Simulation summary

Q: What does GGA-PBEsol give for WAlLuO6 [P312] (remark: doubtful: two programs disagree under PBEsol)?
A: The lattice thermal conductivity across the c axis at 300 K is 6.689 W/(m K).